Simulation summary

orthorhombic BiCaBa2LiI4 (space group Cmc21, no. 36); DFT-r2SCAN; heat of formation -1.65 eV atom⁻¹
tetragonal Tc5Hf6Mg2Na2 (space group I4/mmm, no. 139); r²SCAN+rVV10; heat of formation -0.30 eV atom⁻¹
cubic FeSr2H6 (space group Fm-3m, no. 225); DFT-r2SCAN; heat of formation -0.58 eV atom⁻¹
monoclinic Li2TeO4 (lithium tellurate) (space group P2/c, no. 13); DFT-r2SCAN; heat of formation -1.67 eV atom⁻¹
brannerite-type magnesium metavanadate; DFT-r2SCAN; heat of formation -2.68 eV atom⁻¹ [measured: formation enthalpy -2208.3 kJ/mol (298 K)]
HfZrO4 (space group P-4m2); DFT-r2SCAN; heat of formation -3.76 eV atom⁻¹
hexagonal InPdLa (space group P-62m, no. 189); DFT-r2SCAN; heat of formation -0.89 eV atom⁻¹
rhombohedral ZrCaN2 (space group R-3m, no. 166); DFT-r2SCAN; heat of formation -1.77 eV atom⁻¹
CaHPO4 (space group P21); DFT-PBEsol; heat of formation -2.46 eV atom⁻¹ [measured: CaHPO4 (P-1): formation enthalpy -1814.4 kJ/mol (single crystal, 298 K)]
orthorhombic Rh3La2 (space group Cmce, no. 64); r²SCAN+rVV10; heat of formation -0.66 eV atom⁻¹
trigonal Nb6TlS8 (space group P-3, no. 147); DFT-r2SCAN; heat of formation -1.25 eV atom⁻¹
chalcopyrite Ga2SbAs; r²SCAN+rVV10; heat of formation -0.31 eV atom⁻¹
tetragonal Be3AuPt2Rh4 (space group P4mm, no. 99); DFT-PBEsol; heat of formation -0.34 eV atom⁻¹
cubic KIO3 (potassium iodate) (space group P213, no. 198); r²SCAN+rVV10; heat of formation -1.02 eV atom⁻¹ [measured: KIO3 (P1): formation enthalpy -1.039 eV/atom (298 K)]
tetragonal NiTh2C2 (space group I4/mmm, no. 139); DFT-r2SCAN; heat of formation -0.46 eV atom⁻¹
Rb2CuHS2 (space group P21/m); r²SCAN+rVV10; heat of formation -0.87 eV atom⁻¹
rhombohedral SrBNCl2 (space group R3m, no. 160), no spin; r²SCAN+rVV10; heat of formation -2.27 eV atom⁻¹
ThZr3Sb (space group Cmcm); r²SCAN+rVV10; heat of formation -0.41 eV atom⁻¹
hexagonal LiBC (lithium borocarbide) (space group P63/mmc, no. 194); DFT-r2SCAN; heat of formation -0.45 eV atom⁻¹
monoclinic Pb2Sr3Tl2F12 (space group Cm, no. 8); DFT-r2SCAN; heat of formation -3.18 eV atom⁻¹
Cs2W3P3 (space group P-6m2); DFT-PBE; heat of formation -0.30 eV atom⁻¹
hexagonal MgBa3S3Br2 (space group P63/mcm, no. 193); DFT-r2SCAN; heat of formation -2.22 eV atom⁻¹
orthorhombic MoSiB (space group Cmcm, no. 63); DFT-PBE; heat of formation -0.31 eV atom⁻¹
TlAlF6 (space group P21/c); r²SCAN+rVV10; heat of formation -2.94 eV atom⁻¹